DFT results

formula & space group & case & theory & remark & electron affinity [eV] \\
\hline
CsSmMnSe₃ & No. 63 & (011) face, top layer Mn, then Se, from the bulk band edges & r2SCAN+rVV10 & 4f levels left out & 3.06 \\
BiMnSnO₆ & No. 102 & (100) face, top layer O, then 2 O, BiMnSn, 2 O, O, O, 2 O, BiMnSn and 2 O, from the bulk band edges & r2SCAN & - & 6.23 \\
ordered Sr₀.₂₅Ca₀.₇₅Te & No. 65 & (010) face, top layer Ca₂Te₂, then SrCaTe₂, from the bulk band edges & HSE06 & - & 2.74 \\
Sb₂S₃ & No. 11 & (101) face, top layer S, then Sb, from the bulk band edges & r2SCAN+rVV10 & - & 4.14 \\
RuAsTe & No. 14 & (100) face, top layer Te, then Ru, from the bulk band edges & HSE06 & - & 3.77 \\
Cu2GaAlTe4 & I-4 & (101) surface, ending in Cu over Te, Cu, Te and Al, from the bulk band edges & HSE06 & - & 3.66 \\
Zn₂SnSiAs₄ & No. 82 & (001) face, top layer a half layer of ZnSn, then 2 As, from the bulk band edges & r2SCAN & - & 3.54 \\
Li₄UO₅ & No. 87 & (101) face, top layer Li, then O, from the bulk band edges & r2SCAN & - & 2.89 \\
LiSrBi & Pnma & (101) surface, ending in Li over Bi, from the bulk band edges & HSE06 & - & 2.60 \\
LuAlO₃ & No. 74 & (130) face, top layer a half layer of LuO, then O, from the bulk band edges & r2SCAN & - & 0.95 \\
As2Se3 & Pnma & (100) surface, ending in Se over AsSe, from the bulk band edges & HSE06 & - & 4.21 \\
PbF₂ & No. 225 & (331) face, top layer F, then Pb, from the bulk band edges & HSE06 & - & 1.50 \\
CsSmS2 & R-3m & (0001) surface, ending in half a plane of Cs over S, from the bulk band edges & r2SCAN+rVV10 & 4f levels left out & -0.28 \\
C₁₃H₁₁CdCl₂NO₅ & No. 4 & (101̄) face, top layer H, then H (out of HCl), CN, H (out of C₂H), C₂H₂ (out of C₂H₃), 3 C, H, H (out of C₂H₃), 2 C (out of C₂H), Cl (out of HCl) and Cl, from the bulk band edges & HSE06 & - & 1.20 \\
CsFe3(SeO3)2F6 & P-3m1 & (10-12) surface, ending in F over O, from the bulk band edges & r2SCAN+U & - & 5.33 \\
Ag2B2Se3S & C2 & (210) surface, ending in S over Ag, from the bulk band edges & r2SCAN & - & 3.46 \\